Formula  System  Theory  Remark  Share of the named motion in the band [%]
amorphous SiO2 surface model (OH coverage = 4.1 nm⁻²)  band of the bend of OH bonded to Si (mixed with the Si-O stretch of OH bonded to Si; motion of the slab's own bonds; the lower in wavenumber of 2 such; one mode per cell) at the reacting site before the step O-SiHCl2* + H2O → O-SiHCl(OH)* + HCl (earlier: SiHCl3 binds at O-H and loses Cl as HCl), computational cell 1.5 nm² in area  r2SCAN+rVV10  one small patch, and a learned potential made the glass  36